Simulation summary

* (100)-oriented Y2ScGe2 surface (space group P4/mbm, No. 127), 10.9 Å thick: hybrid DFT (HSE06) (remark: doubtful: it includes the strain energy of another functional's geometry) specific surface energy 1.55 J/m^2
* (101)-oriented Pd4Si surface (space group P4/nbm, No. 125), 9.1 Å thick: DFT (PBEsol) specific surface energy 1.70 J/m^2
* (100)-oriented Pu2Pd2In surface (space group P4/mbm, No. 127), 7.4 Å thick: PBEsol+SOC (remark: not the ground state) specific surface energy 1.46 J/m^2
* (10-11)-oriented Ti2Au2C surface (space group R-3m, No. 166), 7.9 Å thick: PET-MAD-S 1.6 (machine-learned potential) specific surface energy 1.75 J/m^2
* (100)-oriented Pd2In surface (space group Pnma, No. 62), 5.6 Å thick: PET-OMAD-S (machine-learned potential) specific surface energy 1.35 J/m^2
* (110)-oriented Ni3InAl2 surface (space group P4/mmm, No. 123), 8.3 Å thick: GAM (remark: doubtful: it includes the strain energy of another functional's geometry) specific surface energy 1.72 J/m^2
* (101)-oriented Ti5Te4 surface (space group I4/m, No. 87), 6.9 Å thick: DFT (PBEsol) specific surface energy 1.31 J/m^2
* Ti3GeC (space group Cmcm), (110) surface, 9.1 Å film: HSEsol (remark: doubtful: it includes the strain energy of another functional's geometry) specific surface energy 2.86 J/m^2